[r2SCAN-D4/SMD//B3LYP-D4] OH⁻ attack on a Si(OH)₃-OSi(OH)₃ cluster representing SiO₂ with Si–O bond rupture in aqueous medium, no further explicit waters, etchant at 1 mol/L, associative path (remark: this method missed its lab check; with so few waters the separated reactants lie too high, so the etchant seems too reactive): overall free-energy barrier ΔG‡ (25 °C, largest climb from the reactants or any earlier minimum) = 40.4 kJ/mol, log₁₀(k_TST/s⁻¹) per bond (25 °C, [etchant] = 1 M) = 5.7
[ωB97M-V/SMD//B3LYP-D4] aqueous cleavage of the Si-Si bond of SiH2(OH)-SiH2BH3⁻ (a cluster model of boron-doped silicon) by HF2⁻, 3 additional explicit water molecules, 1 M etchant, associative mechanism (remark: this method missed its lab check; continuum solvation is poor at so high a charge): overall free-energy barrier ΔG‡ (25 °C, largest climb from the reactants or any earlier minimum) = 133.1 kJ/mol, log₁₀(k_TST/s⁻¹) per bond (25 °C, [etchant] = 1 M) = -10.5, base-10 logarithm of the second-order rate constant per bond in L/(mol·s) from the Eyring equation at 25 °C and infinite dilution = -10.5
[r2SCAN-D4/SMD//B3LYP-D4] aqueous cleavage of the Ti-N bond of Ti(OOH)(OH)2-NHTi(OH)3 (a cluster model of titanium nitride in peroxide) by HF with H3O⁺, with 3 extra explicit solvent waters and 1 molar etchant (already assembled), an alternative to the lowest-lying pathway found, new ligand first attaches to the metal center (remark: this method missed its lab check; rough, as a constrained structure stands in for a saddle; the metal has fewer neighbors than in many solids, so may react far more easily than its film; the metal may hold too few waters; ωB97M-V's barriers on metals are below measured ones; forms with a further bridge, which can be much lower, were left out): overall free-energy barrier ΔG‡ (25 °C, largest climb from the reactants or any earlier minimum) = 31.1 kJ/mol
[ωB97M-V/SMD//B3LYP-D4] OH⁻ attack on a Si(OSiH₃)₂(OH)-OSiH₃ cluster representing SiO₂ with Si–O bond rupture in aqueous medium, 3 additional explicit water molecules, 1 M etchant, associative mechanism (remark: this method missed its lab check): overall free-energy barrier ΔG‡ (25 °C, largest climb from the reactants or any earlier minimum) = 71.8 kJ/mol, log₁₀(k_TST/s⁻¹) per bond (25 °C, [etchant] = 1 M) = 0.2, base-10 logarithm of the second-order rate constant per bond in L/(mol·s) from the Eyring equation at 25 °C and infinite dilution = 4.4
[ωB97M-V/C-PCM//B3LYP-D4] Si-C bond scission in Si(OSiH₃)₃-CH₃ (low-k SiCOH cluster model) by aqueous F⁻ in the presence of NH₄⁺, explicit solvation by 3 extra waters, 1 molar etchant in preassociated form, direct channel, not via an adduct (remark: this method missed its lab check): overall free-energy barrier ΔG‡ (25 °C, largest climb from the reactants or any earlier minimum) = 193.1 kJ/mol, base-10 logarithm of the per-bond Eyring rate in s⁻¹ at 25 °C and a pre-associated etchant concentration of 1 mol L⁻¹ = -21.0
[ωB97M-V/C-PCM//B3LYP-D4] splitting of the Si–Si bond of the SiGe model cluster SiH(GeH₃)₂-SiH₃ with water as both reactant and solvent, direct reaction in pure water with 3 more waters included explicitly, no intermediate adduct (remark: this method missed its lab check): overall free-energy barrier ΔG‡ (25 °C, largest climb from the reactants or any earlier minimum) = 159.9 kJ/mol, log10(k_Eyring/s⁻¹) per bond at 25 °C in pure water = -15.2
[ωB97M-V/C-PCM//B3LYP-D4] the aqueous cleavage of the B-O bond of [B(OH)F2-OSiH3]⁻ (a cluster model of borosilicate glass) by HF2⁻, 3 further explicit waters, etchant at 1 mol/L, an alternative to the lowest path found, dissociative path (remark: this method missed its lab check; continuum solvation is poor at so high a charge): overall free-energy barrier ΔG‡ (25 °C, largest climb from the reactants or any earlier minimum) = 106.4 kJ/mol
[r2SCAN-D4/SMD//B3LYP-D4] aqueous-phase HCl attack cleaving the Zr–N linkage of the ZrF₃-NHZr(OH)₃ cluster representing an oxidized zirconium nitride surface, extra explicit H2O: 3, etchant: 1 mol/L, preassociated, pathway: metal binds incoming ligand first (remark: this method missed its lab check; the metal has fewer neighbors than in many solids, so may react far more easily than its film; the metal may hold too few waters; ωB97M-V's barriers on metals are below measured ones; forms with a further bridge, which can be much lower, were left out): overall free-energy barrier ΔG‡ (25 °C, largest climb from the reactants or any earlier minimum) = 59.6 kJ/mol, base-10 logarithm of the per-bond Eyring rate in s⁻¹ at 25 °C and a pre-associated etchant concentration of 1 mol L⁻¹ = 2.3
[LC-ωPBE-D3(BJ)/SMD//B3LYP-D4] aqueous cleavage of the Hf-O bond of Hf(OH)3-OY(OH)2(H2O) (a cluster model of doped or mixed HfO2) by F⁻, 3 additional explicit water molecules, 1 M etchant, pathway in which the metal first binds the incoming group (remark: this method missed its lab check; the metal has fewer neighbors than in many solids, so may react far more easily than its film; the metal may hold too few waters; ωB97M-V's barriers on metals are below measured ones; forms with a further bridge, which can be much lower, were left out): overall free-energy barrier ΔG‡ (25 °C, largest climb from the reactants or any earlier minimum) = 58.4 kJ/mol, log₁₀(k_TST/s⁻¹) per bond (25 °C, [etchant] = 1 M) = 2.6
[PBE0-D3(BJ)/SMD//B3LYP-D4] aqueous reaction between the OH⁻ anion and GeH₃-H that breaks the Ge–H bond, 3 extra explicit H2O, [etchant] = 1 M, direct, adduct-free alternative to the lowest pathway found (remark: this method missed its lab check; ωB97M-V's barriers for Ge and SiGe are far above those from measured etch rates): overall free-energy barrier ΔG‡ (25 °C, largest climb from the reactants or any earlier minimum) = 130.2 kJ/mol
[ωB97M-V/SMD//B3LYP-D4] aqueous oxidation of the Si-Si bond of Si(OH)3-SiH2BH3⁻ (a cluster model of boron-doped silicon) by peracetic acid, oxidation by a one-step mechanism, 1 mol dm⁻³ etchant, 3 explicit water molecules added (remark: this method missed its lab check): overall free-energy barrier ΔG‡ (25 °C, largest climb from the reactants or any earlier minimum) = 97.0 kJ/mol, log₁₀(k_TST/s⁻¹) per bond (25 °C, [etchant] = 1 M) = -4.2, base-10 logarithm of the second-order rate constant per bond in L/(mol·s) from the Eyring equation at 25 °C and infinite dilution = -4.2
[r2SCAN-D4/SMD//B3LYP-D4] wet-etch step in which HF and H₃O⁺ in water jointly break the Si-O bond of the SiO₂ cluster model SiF₃-OSi(OH)F₂, associative mechanism, not the lowest pathway located, 3 additional explicit waters, preformed etchant complex at 1 mol/L (remark: this method missed its lab check): overall free-energy barrier ΔG‡ (25 °C, largest climb from the reactants or any earlier minimum) = 37.1 kJ/mol
[ωB97M-V/C-PCM//B3LYP-D4] F⁻-induced Si–O bond scission in the SiO₂ model cluster Si(OH)F₂-OSiH₃ in water, 2 additional explicit water molecules, 1 M etchant, associative mechanism (remark: this method missed its lab check): overall free-energy barrier ΔG‡ (25 °C, largest climb from the reactants or any earlier minimum) = 78.3 kJ/mol, log₁₀(k_TST/s⁻¹) per bond (25 °C, [etchant] = 1 M) = -0.9
[ωB97M-V/SMD//B3LYP-D4] cleavage of the In–O bond by H₂O₂ (O–O bond retained) in water for the In(OH)₂(H₂O)-OIn(OH)₂(H₂O) cluster model of In₂O₃, 3 additional explicit water molecules, 1 M etchant, pathway in which the metal first binds the incoming group (remark: this method missed its lab check; the metal has fewer neighbors than in many solids, so may react far more easily than its film; the metal may hold too few waters; ωB97M-V's barriers on metals are below measured ones; forms with a further bridge, which can be much lower, were left out): overall free-energy barrier ΔG‡ (25 °C, largest climb from the reactants or any earlier minimum) = 43.6 kJ/mol, log₁₀(k_TST/s⁻¹) per bond (25 °C, [etchant] = 1 M) = 5.2
[LC-ωPBE-D3(BJ)/SMD//B3LYP-D4] reaction of the OH⁻ ion with Ge(SiH₃)(OH)₂-H (a cluster model of SiGe) in water that breaks the Ge-H bond, 3 additional explicit water molecules, 1 M etchant, associative mechanism (remark: this method missed its lab check; ωB97M-V's barriers for Ge and SiGe are far above those from measured etch rates): overall free-energy barrier ΔG‡ (25 °C, largest climb from the reactants or any earlier minimum) = 96.1 kJ/mol, log₁₀(k_TST/s⁻¹) per bond (25 °C, [etchant] = 1 M) = -4.0
[r2SCAN-D4/SMD//B3LYP-D4] the aqueous cleavage of the Si-H bond of Si(SiH3)3-H (a cluster model of silicon) by water (helped by NH3), 3 further explicit waters, etchant at 1 mol/L, associative path (remark: this method missed its lab check): overall free-energy barrier ΔG‡ (25 °C, largest climb from the reactants or any earlier minimum) = 88.4 kJ/mol, log₁₀(k_TST/s⁻¹) per bond (25 °C, [etchant] = 1 M) = -2.7
[ωB97M-V/C-PCM//B3LYP-D4] aqueous cleavage of the Ti-N bond of Ti(OOH)(OH)2-NHTi(OH)3 (a cluster model of titanium nitride in peroxide) by F⁻, 3 additional explicit water molecules, 1 M etchant, pathway in which the metal first binds the incoming group (remark: this method missed its lab check; the metal has fewer neighbors than in many solids, so may react far more easily than its film; the metal may hold too few waters; ωB97M-V's barriers on metals are below measured ones; forms with a further bridge, which can be much lower, were left out): overall free-energy barrier ΔG‡ (25 °C, largest climb from the reactants or any earlier minimum) = 25.9 kJ/mol, log₁₀(k_TST/s⁻¹) per bond (25 °C, [etchant] = 1 M) = 8.3
[r2SCAN-D4/SMD//B3LYP-D4] Si-O bond breaking by F⁻ in the water-solvated Si(CH₃)₂(OH)-OSiH₃ cluster model of a low-dielectric-constant organosilicate, 3 additional explicit water molecules, 1 M etchant, associative mechanism (remark: this method missed its lab check): overall free-energy barrier ΔG‡ (25 °C, largest climb from the reactants or any earlier minimum) = 73.0 kJ/mol, log₁₀(k_TST/s⁻¹) per bond (25 °C, [etchant] = 1 M) = 0.0
[ωB97M-V/SMD//B3LYP-D4] Sn-O scission by HOAc (aqueous, SnO₂ modeled as the cluster Sn(OH)₃-OSn(OH)₃), 3 additional explicit water molecules, 1 M etchant, pathway in which the metal first binds the incoming group (remark: this method missed its lab check; the metal has fewer neighbors than in many solids, so may react far more easily than its film; the metal may hold too few waters; ωB97M-V's barriers on metals are below measured ones; forms with a further bridge, which can be much lower, were left out): overall free-energy barrier ΔG‡ (25 °C, largest climb from the reactants or any earlier minimum) = 49.3 kJ/mol, log₁₀(k_TST/s⁻¹) per bond (25 °C, [etchant] = 1 M) = 4.2
[ωB97M-V/C-PCM//B3LYP-D4] F⁻-assisted reaction Si(OH)₃-OSi(OH)₃ + H2O (aq, Si-O cleavage, SiO₂ cluster model), 3 additional explicit water molecules, 1 M etchant, associative mechanism (remark: this method missed its lab check): overall free-energy barrier ΔG‡ (25 °C, largest climb from the reactants or any earlier minimum) = 66.3 kJ/mol, log₁₀(k_TST/s⁻¹) per bond (25 °C, [etchant] = 1 M) = 1.2
[ωB97M-V/SMD//B3LYP-D4] aqueous cleavage of the Si-C bond of Si(OH)3-CH2OH (a cluster model of a low-k film, as made or after a plasma) by water, competing associative path, not the lowest found, 3 extra explicit waters, pure water (remark: this method missed its lab check): overall free-energy barrier ΔG‡ (25 °C, largest climb from the reactants or any earlier minimum) = 169.3 kJ/mol
[LC-ωPBE-D3(BJ)/SMD//B3LYP-D4] the aqueous cleavage of the Si-O bond of Si(SiH3)3-OH (a cluster model of silicon) by HF, 3 further explicit waters, etchant at 1 mol/L, associative path (remark: this method missed its lab check): overall free-energy barrier ΔG‡ (25 °C, largest climb from the reactants or any earlier minimum) = 70.9 kJ/mol, log₁₀(k_TST/s⁻¹) per bond (25 °C, [etchant] = 1 M) = 0.4
[r2SCAN-D4/SMD//B3LYP-D4] aqueous cleavage of the Si-C bond of Si(OH)3-C≡CH (a cluster model of a low-k film, as made or after a plasma) by HF, 3 additional explicit water molecules, 1 M etchant, associative mechanism (remark: this method missed its lab check): overall free-energy barrier ΔG‡ (25 °C, largest climb from the reactants or any earlier minimum) = 75.2 kJ/mol, log₁₀(k_TST/s⁻¹) per bond (25 °C, [etchant] = 1 M) = -0.4
[ωB97M-V/C-PCM//B3LYP-D4] aqueous cleavage of the Si-As bond of SiH2(OH)-AsH2 (a cluster model of arsenic-doped silicon) by HF, 3 additional explicit water molecules, 1 M etchant, associative mechanism (remark: this method missed its lab check): overall free-energy barrier ΔG‡ (25 °C, largest climb from the reactants or any earlier minimum) = 60.7 kJ/mol, log₁₀(k_TST/s⁻¹) per bond (25 °C, [etchant] = 1 M) = 2.2
[DLPNO-CCSD(T)/CBS//B3LYP-D4 plus ωB97M-V/SMD solvation] Si–Si bond rupture on H₂O attack in aqueous medium (silicon represented by the cluster SiH(OH)₂–SiH₃), competing associative path, not the lowest found, 3 extra explicit waters, pure water (remark: this method missed its lab check): overall free-energy barrier ΔG‡ (25 °C, largest climb from the reactants or any earlier minimum) = 111.6 kJ/mol
[ωB97M-V/C-PCM//B3LYP-D4] aqueous-phase Si–N bond scission via acidic hydrolysis with H₃O⁺ at the SiF₂-NH site of a SiF₂NH(SiH₂NH)₂ ring cluster representing silicon nitride, 3 additional explicit water molecules, 1 M etchant, associative pathway, not the lowest path found (remark: this method missed its lab check; rough, as a constrained structure stands in for a saddle; ωB97M-V's Si-N barriers are far below those from measured etch rates): overall free-energy barrier ΔG‡ (25 °C, largest climb from the reactants or any earlier minimum) = 58.4 kJ/mol
[PBE0-D3(BJ)/SMD//B3LYP-D4] two-HF pathway for Ge–Si cleavage in the Ge(SiH₃)(OH)₂-SiH₃ model of SiGe in aqueous solution, explicit solvation by 3 extra waters, 1 molar etchant in preassociated form, direct channel, not via an adduct (remark: this method missed its lab check; ωB97M-V's barriers for Ge and SiGe are far above those from measured etch rates): overall free-energy barrier ΔG‡ (25 °C, largest climb from the reactants or any earlier minimum) = 148.6 kJ/mol, base-10 logarithm of the per-bond Eyring rate in s⁻¹ at 25 °C and a pre-associated etchant concentration of 1 mol L⁻¹ = -13.2
[ωB97M-V/SMD//B3LYP-D4] aqueous cleavage of the Ge-O bond of GeH2(GeH3)-OH (a cluster model of germanium) by HF2⁻, 3 additional explicit water molecules, 1 M etchant, associative mechanism (remark: this method missed its lab check; rough, as its top isn't a saddle): overall free-energy barrier ΔG‡ (25 °C, largest climb from the reactants or any earlier minimum) = 54.8 kJ/mol, log₁₀(k_TST/s⁻¹) per bond (25 °C, [etchant] = 1 M) = 3.2, base-10 logarithm of the second-order rate constant per bond in L/(mol·s) from the Eyring equation at 25 °C and infinite dilution = 3.2
[ωB97M-V/SMD//B3LYP-D4] attack by water, facilitated by aqueous H₂PO₄⁻, that cleaves the Si–N linkage of a Si(NHSiH₃)₃-NH₂ cluster representing silicon nitride, 3 additional explicit water molecules, 1 M etchant, associative mechanism (remark: this method missed its lab check; ωB97M-V's Si-N barriers are far below those from measured etch rates): maximum Gibbs energy rise from the reactants or any on- or off-path minimum to a later transition state at 25 °C = 59.5 kJ/mol, log₁₀(k_TST/s⁻¹) per bond (25 °C, [etchant] = 1 M) = 2.4, base-10 logarithm of the second-order rate constant per bond in L/(mol·s) from the Eyring equation at 25 °C and infinite dilution = 4.6
[LC-ωPBE-D3(BJ)/SMD//B3LYP-D4] Si nitride Si-N bond cleavage by HF₂⁻ (Si(OH)₃-N(SiH₃)₂ cluster, aqueous phase), 3 additional explicit water molecules, 1 M etchant, associative mechanism (remark: this method missed its lab check; ωB97M-V's Si-N barriers are far below those from measured etch rates): overall free-energy barrier ΔG‡ (25 °C, largest climb from the reactants or any earlier minimum) = 70.1 kJ/mol, log₁₀(k_TST/s⁻¹) per bond (25 °C, [etchant] = 1 M) = 0.5
[ωB97M-V/C-PCM//B3LYP-D4] the aqueous cleavage of the Si-O bond of Si(CH3)3-OSiH3 (a cluster model of a low-k organosilicate) by HO2⁻ (keeping its O-O bond), 3 further explicit waters, etchant at 1 mol/L, associative path (remark: this method missed its lab check): overall free-energy barrier ΔG‡ (25 °C, largest climb from the reactants or any earlier minimum) = 61.3 kJ/mol, log₁₀(k_TST/s⁻¹) per bond (25 °C, [etchant] = 1 M) = 2.1
[ωB97M-V/C-PCM//B3LYP-D4] aqueous cleavage of the Al-O bond of [C2H8AlO8]⁺ (SMILES O=C1[O][Al+:1](<-[OH2])(<-[OH2])(<-[OH2])(<-[OH2:2])[O]C1=O, between its mapped atoms) by water, pure water, 3 explicit water molecules added, exchange of coordinated water with solvent (remark: this method missed its lab check; ωB97M-V's barriers on metals are below measured ones): overall free-energy barrier ΔG‡ (25 °C, largest climb from the reactants or any earlier minimum) = 36.9 kJ/mol, log10(k_Eyring/s⁻¹) per bond at 25 °C in pure water = 6.3